Computed values

compound; case; theory; remark; net Rh growth per cycle (300 °C) [atoms/nm²]
thermal ALD of Rh on Rh(111) from Rh(EtCp)(CO)2, then CH3OH; doses: 10 Pa for 2 s then 100 Pa for 10 s, with 5 s purges; a mean-field microkinetic model on r²SCAN+rVV10//rev-vdW-DF2 (worse than guessing on published processes); "this model missed its lab check; the model has no sink for the precursor's carbon, so any that stays limits growth; the slab's lower magnetic state isn't used; no growth of Rh, with solid C favoured; that may be false, as this functional puts deposition too far uphill"; 0.00